Calculated properties

When two-step thermal ALD of Rh on Rh(111), with a [RhCl(PF3)2]2 dose followed by a (CH3)3CNH2 dose (doses: 10 Pa for 2 s then 100 Pa for 10 s, with 5 s purges) is calculated with a mean-field microkinetic model on rev-vdW-DF2 (worse than guessing on published processes) (remark: this model missed its lab check; no growth of Rh, with solid C favoured; that may be false, as this functional puts deposition too far uphill; not yet steady), the net growth per cycle of rhodium at a deposition temperature of 400 °C is 0.098 atoms/nm².